Calculated properties

We ran vdW-DF-cx on Al incorporated on the Ni sublattice (Al<sub>Ni</sub>) in Ni<sub>2</sub>NbSi<sub>2</sub> (space group No. 139) (1 in 10) and found that its density of states within about 0.4 eV of the Fermi level is 0.432 states/eV per atom.
We ran PBEsol on a neutral C vacancy (site 2 of 3) in monoclinic V6C5 (space group C2/m) (33-atom cell) and found that its density of states within about 0.4 eV of the Fermi level is 0.533 states/eV per atom.
We ran r2SCAN+SOC on Pd<sub>3</sub>Rh (space group No. 221) and found that its density of states within about 0.4 eV of the Fermi level is 1.582 states/eV per atom.
When S incorporated on the Te sublattice (S<sub>Te</sub>) (next to 4 Ag and 2 Bi) in BiAg<sub>3</sub>Te<sub>4</sub> (space group No. 12) (1 in 12) is calculated with HISS, the density of states within about 0.4 eV of the Fermi level is 0.337 states/eV per atom.
When Mo<sub>2</sub>W<sub>3</sub>GeSi<sub>9</sub> (space group No. 42) is calculated with r2SCAN, the density of states within about 0.4 eV of the Fermi level is 0.105 states/eV per atom.
When Br substituting for B in AlB2-type NbB2 (space group P6/mmm) (25% Br) is calculated with LDA, the density of states within about 0.4 eV of the Fermi level is 0.438 states/eV per atom.
We ran vdW-DF2 on a neutral Au vacancy (V<sub>Au</sub>) (site 4 of 5) in AlAgAu<sub>14</sub> (space group No. 123) (32-atom cell) and found that its density of states within about 0.4 eV of the Fermi level is 0.286 states/eV per atom.
When TiRh7 (space group Fm-3m) is calculated with HSE12, the density of states within about 0.4 eV of the Fermi level is 0.652 states/eV per atom.
We ran r2SCAN-L on Mg4Ag2Cu (space group R-3m) and found that its density of states within about 0.4 eV of the Fermi level is 0.332 states/eV per atom.
We ran HSE06 on Sc<sub>2</sub>LaMg<sub>9</sub> (space group No. 12) and found that its density of states within about 0.4 eV of the Fermi level is 0.678 states/eV per atom.
When a neutral Se vacancy in Ba2TaS2Se2 (space group I4/mmm) (35-atom cell) is calculated with PBEsol, the density of states within about 0.4 eV of the Fermi level is 0.423 states/eV per atom.
When CuSc<sub>4</sub>C<sub>2</sub>Sb (space group No. 187) is calculated with r2SCAN, the density of states within about 0.4 eV of the Fermi level is 0.471 states/eV per atom.